Computed values

| Compound | Symmetry | Case | Functional | Remark | Result |
|---|---|---|---|---|---|
| amorphous In-Ga-Zn oxide (In:Ga:Zn = 1:2:1) | - | O atom (bonded to 2 In and 1 Ga; 3.58 Å from the defect) at interstitial H (charge -1; as H on metal; nearest metals Zn at 1.7 Å, Ga at 1.9 Å, Zn at 2.6 Å, Ga at 2.9 Å and In at 3.0 Å) | LAK on r2SCAN geometries | such values missed their lab check; a learned potential made the glass; usually not the lowest form at this charge; includes a lasting rearrangement of the glass | quadrupole coupling C_Q of ¹⁷O 4.79 MHz |
| amorphous Si2N2O with 1.7 NH2/nm², 3.4 OH/nm² and 3.4 NH/nm² | - | band of the antisymmetric N-H stretch of NH2 bonded to Si (2 modes per cell), 1.2 nm² cell | rev-vdW-DF2 | such values missed their lab check in r2SCAN+rVV10; one small patch, and a learned potential made the glass | harmonic wavenumber (intensity-weighted mean) 3499 cm-1 |
| intermediate in the aqueous cleavage of the Si-N bond of Si(OSi(OH)3)(OH)2-NHSiH3 (a cluster model of nitride with silica on it) by water (helped by H3PO4) | - | 3 further explicit waters, etchant at 1 mol/L, associative path; at this point: adduct | ωB97M-V/SMD//B3LYP-D4 | - | Si-N Wiberg bond order (bond to the leaving group) 0.43; intrinsic atomic orbital charge on the central Si 1.87 e; intrinsic atomic orbital charge on the leaving N -0.93 e |
| an SnS-type monolayer of SnS | - | at +4% strain along the zigzag axis with the other axis held, in a form with the polar displacement turned along the zigzag axis, on the polar form's lattice | DFT-r2SCAN | not checked against measurements | energy relative to the polar form 180.22 meV per 4-atom cell |
| (3-aminopropyl)triethoxysilane adsorbed on dried amorphous SiO2, with strained, exposed Si and 1.4 free OH per nm² | - | coverage 0.69 per nm², intact | r2SCAN+rVV10 | one small patch, and a learned potential made the glass; the surface is metastable, as it has a lower form | shortest bond from adsorbate N to surface Si 1.89 Å; shortest hydrogen bond (O-H···O, from the surface's H to the acceptor) 1.79 Å; largest change in C-N bond length on adsorption 0.029 Å; largest change in C-O bond length on adsorption 0.026 Å; largest change in N-H bond length on adsorption 0.015 Å |
| dimerized Si0.5Ge0.5(100) with OH at the Si end and H at the Ge end of each dimer, on alternating sides of the row | - | etch step (*Ge)(*GeH)(*Si)Si(OH) + H2O(g) → (*Ge)(*GeH)Si(OH)2 + *SiH (H2O breaking the Si-Si back bond), at the Si that starts bonded to O at 1.66, Si at 2.36, Ge at 2.40 and Ge at 2.47 Å, whose 2.36 Å bond breaks, 1.22 nm² cell | RPBE//r2SCAN+rVV10 | r2SCAN+rVV10 missed its lab check on barriers; one random arrangement of the alloy | activation barrier (from the adsorbed state) 1.77 eV; transition-state energy (relative to the separated reactants) 1.51 eV; reverse barrier 1.56 eV |
| amorphous multicomponent oxide with In, Ga and Zn cations in a mole ratio of 4:1:1 | - | In atom (bonded to 6 O; 3.83 Å from the defect) at interstitial H (charge -1; as a hydroxyl; nearest metals In at 2.3 Å, Zn at 2.4 Å, In at 2.5 Å, Zn at 2.5 Å and In at 2.7 Å) | DFT-r2SCAN | such values missed their lab check, which had only other elements; a learned potential made the glass; it may ionize in a larger cell; metals trap two of the electrons, and in HSE06 such forms are almost never as stable as charge +1; the sign means little, as η is near 1 | quadrupole coupling C_Q of ¹¹⁵In -117 MHz; field-gradient asymmetry η 0.97 |
| ZnGaInO4 | No. 10 | defect pair of Li at the Zn position and Hf at the In position, Ga and Zn ordered in rows, charge 0, on the In site with 6 O at 2.17 to 2.23 Å, atom: O with 1 Li at 1.99 Å, 1 Hf at 2.03 Å and 2 In at 2.13 to 2.15 Å, 2.0 Å from the defect | DFT-r2SCAN | - | Bader charge of O (ground state) -1.30 e; change in the Bader charge of O (from the perfect crystal) -0.02 e |